First-principles data

K16B8O21 in P1, triclinic; HSE; volume: 15.6 Å³ per atom
CeTh3Fe4Si4 in P4mm, tetragonal, (0 0 1) surface; RPBE; adsorption energy of N by RPBE: -1.03 eV
CaLa2SnO6 in P2_1/c, monoclinic, (1 1 -2) surface; r2SCAN+rVV10; ionization potential: 5.75 eV
Cs2SiI6 in Fm-3m, cubic; r²SCAN; energy of formation: -0.96 eV per atom